| formula | symmetry | case | functional | remark | result | experimental value |
|---|---|---|---|---|---|---|
| 4H-carborundum | P63mc, no. 186 | sulfur at the silicon position (SSi), ground-state configuration in each charge state | r2SCAN | the same atoms are lower as another defect; not checked against measurements | ε(0/+1) − E_v 1.75 eV; ∂(ε(+1/0) − E_VBM)/∂P 13 meV/GPa; pressure derivative of the (+1/0) level depth below the conduction-band minimum -10 meV/GPa | SiC (4H, P63mc): defect level below the conduction band 275 meV (for S, donor, shallower level, assigned to hexagonal site, Hall effect) |
| iridium (Ir) | Fm-3m, no. 225 | hop of a single Cr impurity into an adjacent Ir vacancy, 2.72 Å hop along (0, 0.5, 0.5) in fractional coordinates | RPBE | not checked against measurements | activation barrier for the jump 1.61 eV | - |
| holes self-trapped as a peroxide in the +2 charge state in amorphous indium zinc oxide (In:Zn atomic ratio 1:2) | - | on atoms within a few Å of an O site at the top of the valence band, originally bonded to Zn at 1.91 Å, Zn at 2.00 Å, In at 2.11 Å, Zn at 2.40 Å | DD-PBE0 | a learned potential made the glass; not checked against measurements, and a related check on crystals missed; one site in one model | E_c − ε(0/+2) 1.53 eV; ε(0/+2) − E_v 1.14 eV | - |
| SnRhZr | P-62m, no. 189 | r²SCAN geometry | LAK + Boltzmann transport with a constant mean free path | not checked against measurements | relative resistivity change in a transverse magnetic field (orbital effect, averaged over three axes, B times mean free path of 100 T nm) 0.81 %; relative resistivity change in a transverse magnetic field (orbital effect, averaged over three axes, B times mean free path of 1000 T nm) 31 %; relative resistivity change from orbital motion in a longitudinal magnetic field, averaged over three axes at Bℓ = 100 T nm 0.48 %; relative resistivity change from orbital motion in a longitudinal magnetic field, averaged over three axes at Bℓ = 1000 T nm 12 % | - |
| Rh2B | Pnma, no. 62 | - | r2SCAN+rVV10//rev-vdW-DF2 | not checked against measurements | heat of formation at 298 K from harmonic phonons -0.243 eV/atom | - |
| [ReO3F(H2O)2](aq) | - | singlet state, distorted octahedral geometry | ωB97M-V/SMD//B3LYP-D4 with no outer waters | - | rhenium–fluorine Wiberg bond order (WBO) 0.47; smallest Re–O Wiberg index among the oxo groups 1.52; maximum Re–O(oxo) Wiberg bond index (WBI) 1.58; Re–O(water) Wiberg bond order 0.21 | - |
| polar o-phase (Pca21) ZrO2 (010) film with 6 layers of metal ions and vacuum on both sides | - | c is the polar axis, O adatoms bound as peroxide, 2 per 27 Å² on each surface | LDA on r2SCAN+rVV10 geometries | not checked against measurements | specific surface energy (mean of both faces, relative to the crystal and free O2 at 0 K) 1.65 J/m²; relative energy (references: bulk monoclinic P21/c and free O2, 0 K) 499.3 meV per cation; E(parent bulk) − E(monoclinic P21/c bulk) 40.1 meV per cation; energy to add oxygen from O2 to the adsorbate-free film as peroxide, per added atom (negative if downhill) -0.237 eV; magnitude of the vacuum-level step across the film 0.02 eV | - |
| fluorinated monoclinic HfO2(-111) surface (18.3 F/nm²) | - | C atom (in C2H6, which has no bond to the surface; bonded to 3 H and C; one of 2 alike) of reacted AlMe3 (split into CH3Al (on F) and C2H6 (with no bond to the surface)), surface coverage 0.76 nm⁻² | PBEsol ΔSCF on r2SCAN+rVV10 geometries | its lab check passed, but had no case like this; the surface is metastable, as it has a lower form; other products may be lower | C 1s XPS binding energy referred to the vacuum level of the surface before adsorption and calibrated to a single measured peak 290.69 eV | - |
| α-quartz silicon(IV) oxide | P3221, no. 154 | interstitial boron diffusion, path: the lowest for long-range travel along one line, charge +3 | r2SCAN | a rival form or path lies close; not checked against measurements | lowest eigenvalue of the saddle-point elastic dipole tensor relative to the orientation-averaged ground state (positive for lattice expansion) -4.8 eV; middle principal value of the elastic dipole difference between the transition state and the orientational average of the ground state, positive for expansion -0.8 eV; maximum eigenvalue of the elastic dipole difference P_saddle − ⟨P_gs⟩, with ⟨ ⟩ the average over orientations (positive = expansive) 2.3 eV | - |
| *Mo(C2H5)F4 + *H → *MoF4 + *C2H6 on Mo(110) | - | - | RPBE//rev-vdW-DF2 | this method puts whole depositions too far uphill | energy change of the surface reaction, each species adsorbed on its own -0.41 eV | - |
| the transition state of the gas-phase protolysis TiI4 + H2O2 → Ti(OOH)I3 + HI | - | singlet path | ωB97X-D3(BJ) | - | imaginary frequency magnitude 537 cm-1; bond length d_I–H of the additional bond between the two reacting species 2.31 Å; Mayer bond order of the additional I–H bond between the two reactants 0.23; total Hirshfeld charge of the reactant 1 fragment -0.11 e | - |
| Al3Ta | I4/mmm | antisite disorder, D022 structure, long-range order parameter 0.75, where 1 is ordered and 0 random | PBEsol | - | ρ 6.82 g/cm3; volume change relative to the perfect crystal with the same number of lattice sites (uncertainty at least 0.5 percentage points) 2.2 % | - |
| CoSi2(001)/Pca2_1-Hf0.5Zr0.5O2(001)/CoSi2(001) junction in short circuit with Si termination of both electrodes | - | 12 cation planes thick, ordered alloy, fluorite-type CoSi2 strained to fit the film, abrupt single-domain model, polarization counted from cubic fluorite, planes counted from the interface that the polarization points away from | r2SCAN+rVV10 | not checked against measurements; the electrode is strained by up to 5.1% | cation–anion polar displacement along the film normal in cation plane 8 0.29 Å; cation–anion polar displacement along the film normal in cation plane 9 0.29 Å; cation–anion polar displacement along the film normal in cation plane 10 0.30 Å; cation–anion polar displacement along the film normal in cation plane 11 0.28 Å | - |
| gaseous SeMe2 | - | name: dimethylselenium | PBE0-D3(BJ)//ωB97X-D3(BJ) | - | ionisation energy (vertical) 8.22 eV | - |
| amorphous Si3N4 with 4.3 NH2 and 4.3 NH per nm² | - | (cyclopentadienyl)tris(dimethylamido)hafnium adsorbed on a full inhibitor layer of pivalic acid (bound by tBuCOOH + NH2* → C5H9O2* + NH3; 3.4 per nm²), 1.16 nm² cell, gas at 10 Pa | transition-state theory on optB88-vdW//r2SCAN+rVV10 | not checked against measurements; one patch of a glass that a learned potential made; the slab has a lower form; with estimated vibrations | log10 of the fractional coverage of physisorbed or chemisorbed intact molecules in equilibrium with the gas at 250 °C, not counting reactions -6.6 | - |
| (Sc, Cl)-codoped TiO2 in the α-PbO2 structure (1 Sc_Ti + 1 Cl_O in 8 f.u.) | - | most stable configuration found, fully relaxed cell | LDA | the same calculation in r2SCAN+rVV10 missed its lab check; these methods wrongly put other TiO2 phases below rutile; the α-PbO2-type cell's phonons weren't tested | energy relative to rutile 22.4 meV per formula unit | - |
| SiH2(ads) → SiH(ads) + H(ads) on Si-terminated Mo3Si(110) | - | - | rev-vdW-DF2 | this method missed its lab check; the top lies below the separated reactants or products | activation energy (E_a) relative to the adsorbed reactant state 0.18 eV | - |
| diamond cubic Si | Fd-3m | S on Si's site, charge +1, 1 unpaired electron, no free-carrier scattering, 1e20 defects/cm³ | HSE06 (partly with r2SCAN force constants) + T-matrix and Boltzmann transport | the same calculation in r2SCAN missed its lab check on dopants that give free carriers; leaves out scattering by the defect's spin or reorientation; from a small supercell, whose images affect the defect strongly | mode-averaged phonon scattering rate at 1 THz due solely to defect-induced mass disorder 0.00052 ns⁻¹; mode-averaged phonon scattering rate at 1.5 THz due solely to defect-induced mass disorder 0.0029 ns⁻¹; mode-averaged phonon scattering rate at 2 THz due solely to defect-induced mass disorder 0.010 ns⁻¹; mode-averaged phonon scattering rate at 3 THz due solely to defect-induced mass disorder 0.087 ns⁻¹; mode-averaged phonon scattering rate at 4 THz due solely to defect-induced mass disorder 0.63 ns⁻¹; mode-averaged phonon scattering rate at 6 THz due solely to defect-induced mass disorder 0.98 ns⁻¹ | - |
| bare AlN (10-10) substrate | - | surface Al atom (bonded to 3 N, and to C of the adsorbate; level with the adsorbate-free surface's top heavy atom) beside intact adsorbed AlMe2Cl, surface coverage 1.08 nm⁻² | r2SCAN on r2SCAN+rVV10 geometries | at best metastable, as a reacted form is lower | initial-state Bader charge of Al (no core hole) 2.40 e; q_Bader(Al) with the core hole (hole charge included) 2.61 e | - |
| amorphous Ga-Zn oxide (Ga:Zn = 1:5) | - | O atom (of a hydroxyl; neighbours Zn at 1.99 Å (which has 4 O), Zn at 2.09 Å (4 O), Zn at 2.10 Å (4 O); H at 0.968 Å; 0.97 Å from the defect) at interstitial H (charge +1; as a hydroxyl; nearest metals Zn at 2.4 Å, Zn at 2.6 Å, Zn at 2.6 Å, Zn at 3.0 Å and Ga at 3.0 Å) | HSE06 ΔSCF on r2SCAN geometries | a learned potential made the glass; without the cell's charged background, about 0.2 eV higher per unit of positive charge | O 1s core-level binding energy shift relative to the O average in the defect-free film 2.10 eV | - |
| Pb3RuLa5 | P63/mcm, no. 193 | r²SCAN geometry | r2SCAN+SOC | - | ρλ along the a axis at constant λ 86.8 ×10⁻¹⁶ Ω m²; ρ₀λ product along c (constant mean free path approximation) 25.1 ×10⁻¹⁶ Ω m²; product of bulk resistivity and electron mean free path ρ_0λ (constant λ, conductivity averaged over directions) 47.7 ×10⁻¹⁶ Ω m² | - |
| pristine W(110) | - | H2 adsorbed on a full inhibitor layer of 3-hexyne (bound by hexyne → C6H9* + ½ H2; 3.4 per nm²), 1.48 nm² supercell | RPBE//r2SCAN+rVV10 | r2SCAN+rVV10 missed its lab check on layers' densities and losses | adsorption energy of the intact molecule, negative when bound 0.02 eV | - |
| SiH4* + Cl* → SiH3* + HCl* on Si-terminated tetragonal MoSi2(112) | - | - | rev-vdW-DF2 | - | breaking Si-H bond distance at the TS 1.80 Å; length of the forming H-Cl bond in the transition state 1.70 Å; magnitude of the imaginary frequency at the transition state in the rigid-slab approximation 800 cm-1; Q_ads^TS (Bader, net) -0.38 e; ZPE correction to the forward barrier -0.09 eV | - |
| gaseous MoF3Cl2 | - | name: dichlorotrifluoromolybdenum | ωB97X-D3(BJ) | - | max. bond angle Cl-Mo-F 177 degrees; minimum F-Mo-F angle 88 degrees; largest ∠F–Mo–F 133 degrees | - |
| Al3Nb | I4/mmm | Cu on Al's site, the 4d Al site, D022 structure | RPBE | not checked against measurements | formation energy above that of the most favorable Cu site, at the Al-rich extreme where the formation energy of a native defect falls to zero 0.99 eV; formation energy above that of the most favorable Cu site, at the Nb-rich extreme where the formation energy of a native defect falls to zero 0.00 eV; formation energy relative to the most stable Cu site, at the midpoint of the chemical potential range 0.00 eV | - |
| Si2ON2 | Cmc21 | Fe on Si's site | DD-RSH-CAM | less sure for a partly filled d or f shell; a charge may not be stable; the carriers may be the host's own; the host's gap may be too wide; this method missed its lab check | ε(-4/-2) − E_v 8.04 eV; E_c − ε(-4/-2) 0.07 eV | - |
| crystalline GaAs (F-43m) containing 6.25 Sn_Ga impurities per hundred Ga sites (1.4×10²¹ cm⁻³) | - | regularly spaced neutral dopants, constrained to the pristine r2SCAN cell, no SO coupling | r2SCAN | not checked against measurements | number of free electrons per dopant atom 1 | - |
| CH3CHNCH3 on the Al-terminated (001) surface of θ-phase CuAl2 | - | - | rev-vdW-DF2 | - | shortest interfacial C–Al bond, adsorbate C to surface Al 2.04 Å; shortest interfacial N–Al bond, adsorbate N to surface Al 1.99 Å; d_C–C of the adsorbed species 1.53 Å; longest intra-adsorbate C-N bond length 1.51 Å | - |
| Ru(OH)(ads) → RuO(ads) + H(ads) on the Ru(10-15) surface | - | - | RPBE//rev-vdW-DF2 | this method puts whole depositions too far uphill | energy change of the surface reaction, each species adsorbed on its own -0.47 eV | - |
| isolated Mn adatom on Al(111) | - | - | r2SCAN+rVV10 | - | distance to the closest Al atom at the energetically most favorable site 2.63 Å; adatom height at the lowest-energy site, relative to the outermost atom of the clean surface 2.02 Å; adatom local spin magnetic moment, magnitude, by Hirshfeld analysis at the energetically most favorable site 4.75 μB; energy in the hcp hollow less that in the fcc hollow -0.030 eV | - |
| the gas-phase dissociative electron attachment e⁻ + SnFCl2 → SnFCl + Cl⁻ | - | - | B2GP-PLYP-D3(BJ)//ωB97X-D3(BJ) | not checked against measurements | 0 K thermochemical limit for the reaction -1.89 eV | - |
| wurtzite GaN | P63mc | interstitial Fe, charge +3, spin 5/2, about C3v symmetry | DD-PBE0 on HSE06 geometries | - | total spin population on the Fe atoms 3.75 electrons; total spin population on the Ga atoms 0.06 electrons; total spin population on the N atoms 1.19 electrons | - |